Calculated properties

When Ba₃Sb₂O₈ (No. 166) is calculated with r²SCAN, the bulk modulus is 73 GPa.
We ran r²SCAN on Mg₉HgAl₄Se₁₆ (magnesium mercury aluminum selenide) (No. 5) and found that its density is 3.80 g/cm³ and its cohesive energy is 3.58 eV/atom.
When LiMn11Ge11O32(SO4) (P1) is calculated with HSE, the volume is 12.2 Å³ per atom.
When a (001)-oriented surface of HfO₂ (hafnium oxide) (No. 12) is calculated with r²SCAN, the surface energy is 0.83 J/m².
When Sc₄NbC₄ (scandium niobium carbide) (No. 12) is calculated with r²SCAN (remark: the magnetic order is undecided), the net magnetic moment is 0.11 μB per atom.
We ran GGA-PBEsol on LiZrTiTaC₂S₂ (No. 160) and found that its shear modulus is 96 GPa and its Young's modulus is 234 GPa.
When In₃TiSe₃S₂ (No. 147) is calculated with HSE, the computed least direct gap is 0.53 eV.
When a (010)-oriented surface of CuNiVO₄ (copper nickel vanadium oxide) (No. 63) is calculated with the study of adsorption in HSE06+D4 (starting from r2SCAN's structures), the adsorption energy of CO by HSE06+D4 is -0.75 eV, the adsorption energy of H2O by HSE06+D4 is -0.96 eV and the adsorption energy of CO less that of H2O by HSE06+D4 is 0.20 eV.